When a substitutional platinum impurity at the tungsten site (Pt_W) in WSi2 (I4/mmm) is calculated with DFT-r2SCAN, the q_Bader(Pt) is -1.15 e, the local magnetic moment on Pt is 0.0 Bohr magnetons, the trace of the relaxation volume tensor is 2.7 Å³, the d_min(Pt-Si) is 2.65 angstrom and the d_min(Pt-W) is 3.22 angstrom.